amorphous phase of InGaZnO4 (270 K/ps quench), O atom (bonded to 1 In, 1 Ga and 1 Zn; 2.45 Å from the defect) at an O vacancy holding two H (charge 0; as two H on metals; the missing O was bonded to 2 In and 2 Zn; nearest metals Zn at 1.8 Å, Zn at 2.0 Å, In at 2.2 Å, Ga at 3.4 Å and Ga at 3.5 Å) | LAK on r2SCAN geometries (remark: such values missed their lab check; a learned potential made the glass; includes a lasting rearrangement of the glass; the sign means little, as η is near 1) | ¹⁷O quadrupolar coupling constant C_Q: 3.73 MHz